Interstitial Cr in orthorhombic Sb2Se3 (Pnma) (in the growth that favours it most, with chemical potentials relative to the elements of -1.51 eV for Cr) was studied in r2SCAN+rVV10 with HSE06 band edges (remark: a lower state may be missing; the defect may not keep this charge in a larger cell; not checked against measurements), where its formation energy at the VBM for charge state +4 equals -0.77 eV.

Au replacing Al (Au_{Al}) in monoclinic Al7BN8 (Cm) (ordered alloy, 4-fold N-coordinated 4b site, mean host bond length 1.90 Å, pure-element chemical potentials) was studied in DFT-HSE06 (remark: not checked against measurements), where its formation energy at the VBM for charge state -2 equals 12.22 eV.

Within r2SCAN+rVV10 with HSE06 band edges, interstitial Fe in ZnTe (F-43m) (in the growth that favours it most, with chemical potentials relative to the elements of 0 eV for Fe) (remark: a lower state may be missing; not checked against measurements) is found to have a formation energy at the VBM for charge state +2 of 1.09 eV, a formation energy at the VBM for charge state +1 of 1.27 eV, a formation energy at the VBM for charge state -2 of 7.90 eV and a formation energy ΔEf with the Fermi level at the center of the bandgap of 2.43 eV.

Within r2SCAN with HSE06 band edges, an interstitial Mo atom (Mo_{i}) in tetragonal PbTiO3 (best-case growth conditions for incorporation, μ_Mo = -1.07 eV with the elemental standard state as zero) (remark: a lower state may be missing; not checked against measurements) is found to have a formation energy at the VBM for charge state +1 of 2.60 eV and a formation energy at the VBM for charge state 0 of 4.81 eV.

Ca replacing Be (Ca_{Be}) in wurtzite BeO (P63mc) (under the most favourable growth conditions for the dopant, Δμ_Ca = -5.31 eV and Δμ_Be = -4.85 eV relative to the elemental phases) was studied in r2SCAN with HSE06 band edges + a polaron self-interaction correction (remark: not converged with the cell's size; not checked against measurements), where its formation energy at the VBM for charge state +1 equals 2.68 eV.

An interstitial W atom (W_{i}) in sinoite (Si2ON2) (using elemental reference phases for the atomic chemical potentials) was studied in DFT-HSE06 (remark: a lower state may be missing; a hybrid suits this metal reservoir poorly; not checked against measurements), where its formation energy at the VBM for charge state +3 equals 0.21 eV.

Be replacing Ca (Be_{Ca}) in cubic CaF2 (Fm-3m) (under the most favourable growth conditions for the dopant, Δμ_Be = -8.53 eV and Δμ_Ca = -10.54 eV relative to the elemental phases) was studied in r2SCAN with HSE06 band edges (remark: an unsure finite-size correction; not checked against measurements), where its formation energy at the VBM for charge state -3 equals 29.70 eV.

Within r2SCAN with HSE06 band edges, an Au-on-Dy substitution in bixbyite dysprosium sesquioxide (Wyckoff 24d, CN = 6 (O), d$_{avg}$ = 2.28 Å, optimal growth conditions for incorporation, μ_Au = μ_Au(element) + (0 eV), μ_Dy = μ_Dy(element) + (-7.83 eV)) (remark: an unsure finite-size correction; the guest's 4f shell is frozen; not checked against measurements) is found to have a formation energy at the VBM for charge state -4 of 18.05 eV.

P on O's site in HfZrO4 (P-1) (an ordered alloy, on the 2i site with 1 Hf + 2 Zr + 1 O neighbours at a mean 2.20 Å, in the growth that favours it most, with chemical potentials relative to the elements of 0 eV for P and -3.99 eV for O) was studied in r2SCAN with HSE06 band edges (remark: not checked against measurements), where its formation energy at the VBM for charge state -3 equals 18.32 eV.

Within r2SCAN with HSE06 band edges, Ru on Al's site in Ga7AlAs8 (F-43m) (an ordered alloy, in the growth that favours it most, with chemical potentials relative to the elements of -0.6 eV for Ru and -0.88 eV for Al) (remark: the defect may not keep this charge in a larger cell; not checked against measurements) is found to have a formation energy at the VBM for charge state -2 of 5.25 eV and a formation energy at the VBM for charge state -3 of 7.26 eV.

Within DFT-HSE06, Pd replacing Al (Pd_{Al}) in cubic ordered Ga0.75Al0.25P (P-43m) (ordered alloy, chemical potentials referenced to the elemental phases) (remark: a hybrid suits this metal reservoir poorly; not checked against measurements) is found to have a formation energy at the VBM for charge state -3 of 7.24 eV.

Within r2SCAN+rVV10 with HSE06 band edges, an interstitial Mo atom (Mo_{i}) in tetragonal ordered Mg0.5Zn0.5Se (P-4m2) (ordered alloy, under the most favorable growth conditions for the defect, Δμ_Mo = 0 eV relative to the elemental phase) (remark: a lower state may be missing; an unsure finite-size correction; not checked against measurements) is found to have a formation energy at the VBM for charge state +4 of 0.62 eV and a formation energy at the VBM for charge state +3 of 0.01 eV.